When GaIr5Nb3Ta in #10 is calculated with DFT (LDA), the magnetic moment per atom is 0.0 Bohr magnetons per atom. When ordered W0.5Mo0.5O3 in #156 is calculated with DFT-r2SCAN, the crystallographic density D_x is 5.11 g/cm³, the E_hull (compound itself excluded from the hull) is 30 meV per atom and the cohesive energy per atom is 5.99 eV/atom. We ran r2SCAN+rVV10 on Mg2Se4Sn in #10 and found that its E_f is -1.0 eV/atom. When H3INNa in #11 is calculated with r2SCAN+rVV10, the magnetic moment per atom is 0.0 Bohr magnetons per atom. When Na3H5Se4O16 in P-1 is calculated with DFT-r2SCAN, the modulus of rigidity is 15 GPa and the tensile modulus is 38 GPa. We ran DFT-r2SCAN on Mo3Na2Te4 in #2 and found that its crystallographic density D_x is 6.01 g/cm³, its E_hull (compound itself excluded from the hull) is 54 meV per atom and its cohesive energy per atom is 3.67 eV/atom. When K3O4Pt in #58 is calculated with DFT-r2SCAN, the average volume per atom is 20 A^3/atom. When the (001) surface of Zr8O2N3 in C2/m is calculated with DFT-r2SCAN, the surface energy σ is 1.8 J m⁻².